With HSE, we obtain for the La$_{\mathrm{Hf}}$–Zr$_{\mathrm{Hf}}$ complex in monoclinic hafnium oxide (space group P2$_{1}$/c, monoclinic) (charge +1, spin 1, about C1 symmetry, nucleus: Hf with 7 O at 2.02 to 2.45 Å, 5.06 Å from the atom with the most spin) a Voronoi spin population of the atom of -0.014 electrons, a site-projected net spin of s character (PAW sphere) of -0.001 electrons, a l = 1 component of the spin population in the atom's PAW sphere of -0.001 electrons and a d-orbital spin population in the atom's PAW sphere of -0.013 electrons.
Calculations on Si on Al's site next to interstitial O in α-Al2O3 (space group R-3c) (charge 0, spin 1/2, about C1 symmetry, nucleus: Si with 6 O at 1.70 to 1.95 Å, part of the defect, 3.72 Å from the atom with the most spin) with r2SCAN on HSE06 geometries (remark: this charge is never the stable one) yield a Voronoi spin population of the atom of 0.005 electrons.
With r2SCAN on HSE06 geometries, we obtain for the Sn$_{\mathrm{Si}}$–Co$_{\mathrm{i}}$ complex in silicon-I (charge +1, spin 1, about C2v symmetry, nucleus: Co with 9 Si at 2.40 to 2.77 Å and 1 Sn at 2.85 Å, part of the defect and with the most spin) a Voronoi spin population of the atom of 1.643 electrons.
With DD-PBE0 on HSE06 geometries, we obtain for the Ti$_{\mathrm{Hf}}$–v$_{\mathrm{O}}$ complex in zircon-type hafnium silicate (charge -2, spin 1, about Cs symmetry, nucleus: Si with 4 O at 1.58 to 1.65 Å, 3.16 Å from the atom with the most spin) a Voronoi spin population of the atom of 0.004 electrons.
With DD-PBE0 on HSE06 geometries, we obtain for W on Hf's site next to Y on Zr's site in HfZrO4 (space group Pc) (polar orthorhombic phase, Hf and Zr in alternate (001) planes, charge -1, spin 1, about C1 symmetry, nucleus: Y with 8 O at 2.18 to 3.06 Å, part of the defect, 3.74 Å from the atom with the most spin) a Voronoi spin population of the atom of 0.004 electrons.
With r2SCAN on HSE06 geometries, we obtain for B on Si's site next to interstitial F in 4H-SiC (space group P63mc) (4H polytype, charge -1, spin 1/2, on the quasi-cubic site of Si, about C1 symmetry, nucleus: Si with 4 C at 1.83 to 1.91 Å, 1.83 Å from the atom with the most spin) (remark: this charge is never the stable one) a Voronoi spin population of the atom of 0.007 electrons.
With HSE, we obtain for Mo on Zr's site in monoclinic ZrO2 (space group P21/c) (charge +1, spin 1/2, about C1 symmetry, nucleus: Zr with 7 O at 2.03 to 2.28 Å, 3.32 Å from the atom with the most spin) a Voronoi spin population of the atom of 0.001 electrons, a site-projected net spin of s character (PAW sphere) of 0.001 electrons and a d-orbital spin population in the atom's PAW sphere of 0.001 electrons.
Calculations on Rh$_{\mathrm{i}}$ in beta-silicon nitride (space group P6$_{3}$/m, hexagonal) (charge +2, spin 1/2, about Ci symmetry, nucleus: Si with 4 N at 1.70 to 1.78 Å, 2.84 Å from the atom with the most spin, mean of 2 alike) with PBEsol on HSE06 geometries yield a Voronoi spin population of the atom of 0.000 electrons.